Computed values

Task: estimate the r2SCAN meta-GGA result for NiCaGe2 in Immm, No. 71.
Answer: N_3d(E_F) of Ca in states/(eV·Ca atom) 0.27, N_3d(E_F) of Ni in states/(eV·Ni atom) 0.35, N_4s(E_F) of Ge in states/(eV·Ge atom) 0.029 and N_4p(E_F) of Ge in states/(eV·Ge atom) 0.29

Q: What does r2SCAN meta-GGA give for Cu2Pd9Rh in P4/mmm, No. 123?
A: The μ_Rh is 1.19 μB.

Q: What does r2SCAN meta-GGA give for Zn2TeF8 in C2/m, No. 12?
A: The elastic constant C11 is 119 GPa, the elastic constant C12 is 45.6 GPa, the elastic constant C13 is 55.4 GPa, the elastic constant C22 is 154 GPa, the elastic constant C23 is 46.0 GPa and the elastic constant C33 is 99.7 GPa.

Task: estimate the r2SCAN meta-GGA result for ZnPm6Si2S14 in P3, No. 143.
Answer: basal-plane hole effective mass 3.5 m_e and effective hole mass along the crystallographic c axis 2.4 m_e

Q: What does r2SCAN meta-GGA give for MgTlRbF4 in I4mm, No. 107?
A: The energy above the convex hull is 13 meV per atom, the cohesion energy is 4.21 eV atom⁻¹, the crystal density is 5.68 g/cm3 and the formation energy with SOC is -3.027 eV atom⁻¹.

Task: estimate the r2SCAN + spin-orbit coupling result for HgSrO2 in R-3m, No. 166.
Answer: r2SCAN-calculated gap including spin-orbit effects 2.82 eV

Q: What does r2SCAN meta-GGA give for RhNi4Ca2Sb3 in P-4m2, No. 115?
A: The volume is 18.4 A^3/atom.

Q: What does r2SCAN+U give for CoRb3F6 in P-1, No. 2?
A: The minimum cobalt–fluorine bond distance d_min is 1.90 Å and the minimum rubidium–fluorine bond distance d_min is 2.68 Å.

Task: estimate the r2SCAN meta-GGA result for Ir5MnNb2 in Amm2, No. 38.
Answer: plasma frequency ω_p 2.79 eV, v_F,rms 3.44 ×10⁵ m/s, figure of merit ρ_0λ 23.4 ×10⁻¹⁶ Ω m², lowest free-carrier plasma energy 2.08 eV, ω_p,max 3.16 eV and product of bulk resistivity and mean free path (ρ_0λ) along the optimal axis 17.5 ×10⁻¹⁶ Ω m²

Q: What does r2SCAN meta-GGA give for AlIr5Sc6 in Immm, No. 71?
A: The N_3d(E_F) of Sc in states/(eV·Sc atom) is 0.043, the N_5d(E_F) of Ir in states/(eV·Ir atom) is 0.17 and the N_3p(E_F) of Al in states/(eV·Al atom) is 0.12.

Q: What does r2SCAN+U give for BaNi3P4O14 in P21/c, No. 14?
A: The elastic constant C46 is 0.0 GPa.

Task: estimate the r2SCAN meta-GGA result for Au4Pd2Y in I4/mmm, No. 139.
Answer: ΔE_f -0.50 eV atom⁻¹

Task: estimate the r2SCAN+rVV10 result for HgIBr3 in C2/m, No. 12.
Answer: average volume of mercury atoms by Bader partitioning 27.4 Å3, average volume of iodine atoms by Bader partitioning 40.3 Å3 and average volume of bromine atoms by Bader partitioning 37.3 Å3

Q: What does r2SCAN+U+rVV10 give for Mn5CdBr12 in C2/m, No. 12?
A: The conduction-band mass along the layers is 1.2 m_e, the electron density-of-states effective mass is 2.5 m_e, the effective density of states in the conduction band at 300 K is 9.8e+19 per cm³, the gap to the next-higher conduction band in the same spin channel is 0.17 eV, the exchange splitting between the conduction band minima of the two spin channels is 0.06 eV and the hole mass is 2.5 m_e.

Q: What does r2SCAN meta-GGA give for MoTi2Sc in P4/mmm, No. 123?
A: The resistivity–mean free path product along the worst axis is 17.3 ×10⁻¹⁶ Ω m² and the charge-current spin polarization P_j is 37 %.

Q: What does HSE06 hybrid DFT give for Co2Ba2F11 in P32, No. 145?
A: The calculated direct band gap is 4.01 eV.